First-principles data

Ba2Pb2As2O (I4/mmm) was studied in r2SCAN meta-GGA (remark: doubtful), where its lowest optical phonon at the zone centre (negative if imaginary) equals -111.4 cm⁻¹.
Within GGA-PBEsol, In2AlGaTe4 (C2) is found to have a lowest optical phonon at the zone centre (negative if imaginary) of 29.04 cm⁻¹.
ordered In₀.₂Al₀.₈P (Imm2) was studied in r2SCAN meta-GGA, where its lowest optical phonon at the zone centre (negative if imaginary) equals 77.66 cm⁻¹, its mean electronic relative permittivity equals 7.726 and its long-wavelength refractive index (mean over directions) equals 2.780.
Ba₃Mg₃AsN₂H₃ (R3) was studied in MACE-MPA-0 (machine-learned potential), where its lowest optical phonon at the zone centre (negative if imaginary) equals 46.16 cm⁻¹.
Within GGA-PBEsol, AgAu₂PSe₄ (I222) (under an applied pressure of 1.5 GPa) is found to have a lowest optical phonon at the zone centre (negative if imaginary) of -50.72 cm⁻¹.
ZnHfF₆ (R-3) was studied in PET-MAD-S 1.6 (machine-learned potential), where its lowest optical phonon at the zone centre (negative if imaginary) equals 89.91 cm⁻¹.
Nb₂Ru (P-3m1) (under an applied pressure of 2 GPa) was studied in GGA-PBEsol, where its lowest optical phonon at the zone centre (negative if imaginary) equals 169.5 cm⁻¹.
ordered GaP₀.₈Sb₀.₂ (I-4) was studied in GGA-PBEsol, where its lowest optical phonon at the zone centre (negative if imaginary) equals 89.88 cm⁻¹, its mean electronic relative permittivity equals 12.11, its mean lattice thermal conductivity at 300 K equals 31.12 W/(m K), its lattice thermal conductivity across the c axis at 300 K equals 31.41 W/(m K), its lattice thermal conductivity along the c axis at 300 K equals 30.55 W/(m K) and its mean lattice thermal conductivity at 300 K with a single isotope of each element equals 32.70 W/(m K).
Within HSE06 hybrid DFT, Ti₂CuGe (P4/mmm) (under biaxial strain of -0.5% in the (001) plane) is found to have a lowest optical phonon at the zone centre (negative if imaginary) of 130.0 cm⁻¹.
Within r2SCAN meta-GGA, BiMoN₃ (Cmcm) (under biaxial strain of -3% in the (001) plane) is found to have a lowest optical phonon at the zone centre (negative if imaginary) of 18.89 cm⁻¹.
Within PET-OMat-S (machine-learned potential), Fe₆ZnSi (P4/mmm) is found to have a lowest optical phonon at the zone centre (negative if imaginary) of 76.59 cm⁻¹.
ordered Cd₀.₅Zn₀.₅Rh (Fm-3m) was studied in HSE06 hybrid DFT, where its lowest optical phonon at the zone centre (negative if imaginary) equals 162.5 cm⁻¹.
Within HSE06 hybrid DFT, TiSn₂ (I4/mcm) is found to have a lowest optical phonon at the zone centre (negative if imaginary) of 60.93 cm⁻¹.
Within GGA-PBEsol, strontium hafnium oxide (Cmcm) (+3% biaxial strain parallel to (001), zero out-of-plane strain) is found to have a lowest optical phonon at the zone centre (negative if imaginary) of 31.34 cm⁻¹, a mean electronic relative permittivity of 4.385 and a long-wavelength refractive index (mean over directions) of 2.094.
Within PET-OMAD-S+D3(BJ) (machine-learned potential), K4ZnSb2 (R-3m) (+2% biaxial strain in the (10-10) plane) is found to have a lowest optical phonon at the zone centre (negative if imaginary) of 25.91 cm⁻¹.
W₂CrFe (Fm-3m) was studied in GGA-PBEsol, where its lowest optical phonon at the zone centre (negative if imaginary) equals 161.5 cm⁻¹.
Ca₃In₂O₆ (I4/mmm) was studied in MACE-MPA-0 (machine-learned potential), where its lowest optical phonon at the zone centre (negative if imaginary) equals -155.9 cm⁻¹.
Within MACE-MPA-0 (machine-learned potential), BaAuBSe3 (C2/m) (at 6 GPa) is found to have a lowest optical phonon at the zone centre (negative if imaginary) of 31.87 cm⁻¹.
Within r2SCAN meta-GGA, Ba₂PbSnSe₃S (Pm) (cell parameters taken from Ba₂CaSnSe₃S) is found to have a lowest optical phonon at the zone centre (negative if imaginary) of 28.93 cm⁻¹.
Li₂Al (Cmcm) (cell parameters taken from Li₂Ga) was studied in GGA-PBEsol, where its lowest optical phonon at the zone centre (negative if imaginary) equals 118.1 cm⁻¹.
Within PET-MAD-S 1.6 (machine-learned potential), AgLaY (Cmcm) is found to have a lowest optical phonon at the zone centre (negative if imaginary) of 42.25 cm⁻¹.
Within PBE0-1/3+SOC, MgZn4Te5 (I-4m2) is found to have a lowest optical phonon at the zone centre (negative if imaginary) of 39.03 cm⁻¹.
PbN₃Cl (P2₁/m) was studied in r2SCAN meta-GGA, where its lowest optical phonon at the zone centre (negative if imaginary) equals 27.69 cm⁻¹, its mean electronic relative permittivity equals 4.858 and its long-wavelength refractive index (mean over directions) equals 2.204.
Within r2SCAN meta-GGA, YAl₃N₄ (R3m) is found to have a lowest optical phonon at the zone centre (negative if imaginary) of 48.04 cm⁻¹, a mean electronic relative permittivity of 5.271, a long-wavelength refractive index (mean over directions) of 2.296 and a birefringence (extraordinary less ordinary index) of -0.132.
GaAl₃N₃P (P3m1) was studied in rVV10, where its lowest optical phonon at the zone centre (negative if imaginary) equals 53.68 cm⁻¹.
YCd₂SbO₆ (R3) was studied in r2SCAN meta-GGA, where its lowest optical phonon at the zone centre (negative if imaginary) equals 89.41 cm⁻¹.
Within r2SCAN meta-GGA, ScBiS₂ (C2/c) (-2.4% uniaxial strain parallel to [010]) is found to have a lowest optical phonon at the zone centre (negative if imaginary) of 23.54 cm⁻¹.
Si₇C (Pmm2) (+2.4% uniaxial strain parallel to [010]) was studied in r2SCAN meta-GGA, where its lowest optical phonon at the zone centre (negative if imaginary) equals 143.7 cm⁻¹.
Pb2SeTe (P4/nmm) (+1.6% biaxial strain in the (001) plane) was studied in HSE06 hybrid DFT, where its lowest optical phonon at the zone centre (negative if imaginary) equals -56.84 cm⁻¹.
Within MACE-MPA-0 (machine-learned potential), Ba₃CaAu (Pm-3m) is found to have a lowest optical phonon at the zone centre (negative if imaginary) of 39.49 cm⁻¹.
IrPdNi₂Ge₂ (P4mm) was studied in MACE-MPA-0 (machine-learned potential), where its lowest optical phonon at the zone centre (negative if imaginary) equals 79.34 cm⁻¹.
Within MACE-MPA-0 (machine-learned potential), Pb₃FeNb₂O₉ (P-3m1) (cell parameters taken from Ba₃FeNb₂O₉) is found to have a lowest optical phonon at the zone centre (negative if imaginary) of -111.5 cm⁻¹.